Task: estimate the result of a collision-limit estimate on ωB97M-V//PBE0-D3(BJ) for the gas-phase reaction TiCl3(SMe) → TiCl3 + SMe (remark: not checked against measurements; unsure, as CCSD(T) disagrees).
Answer: upper bound on log10(k∞/s⁻¹) at 400 °C -0.4

Q: What does a collision-limit estimate on ωB97M-V//PBE0-D3(BJ) give for the gas-phase reaction W(O)Me4 → W(O)Me3 + Me (remark: not checked against measurements)?
A: The upper bound on log10(k∞/s⁻¹) at 200 °C is -1.7, the upper bound on log10(k∞/s⁻¹) at 300 °C is 1.9 and the upper bound on log10(k∞/s⁻¹) at 400 °C is 4.4.

Task: estimate the result of a collision-limit estimate on ωB97M(2)//PBE0-D3(BJ) for the gas-phase reaction [Ca(Me-amd)2]2 → 2 Ca(Me-amd)2 (Me-amd: N,N'-dimethylacetamidinato) (remark: not checked against measurements).
Answer: upper bound on log10(k∞/s⁻¹) at 200 °C -1.3, upper bound on log10(k∞/s⁻¹) at 300 °C 2.2 and upper bound on log10(k∞/s⁻¹) at 400 °C 4.7

Task: estimate the result of a collision-limit estimate on CCSD(T)//PBE0-D3(BJ) for the gas-phase reaction AlMe2(OAc) → AlMe2 + OAc (remark: not checked against measurements; the program warned about an electronic state).
Answer: upper bound on log10(k∞/s⁻¹) at 200 °C -45.5, upper bound on log10(k∞/s⁻¹) at 300 °C -34.2 and upper bound on log10(k∞/s⁻¹) at 400 °C -26.2

Task: estimate the result of a collision-limit estimate on ωB97M(2)//PBE0-D3(BJ) for the gas-phase reaction [IrCl(cod)]2 → 2 IrCl(cod) (cod: 1,5-cyclooctadiene) (remark: not checked against measurements).
Answer: upper bound on log10(k∞/s⁻¹) at 200 °C -11.1, upper bound on log10(k∞/s⁻¹) at 300 °C -5.5 and upper bound on log10(k∞/s⁻¹) at 400 °C -1.6